DFT results

DFT-r2SCAN gives In₄TeN₃ [Pm3̄m, no. 221] (remark: doubtful: the cell and its end members may not have kept one structure) an energy of mixing from InTe and InN in the Fm-3m structure of 835.1 meV/atom. MACE-MPA-0 (machine-learned potential) gives In2NAs [Pmc21] a formation energy of 0.0 eV/atom.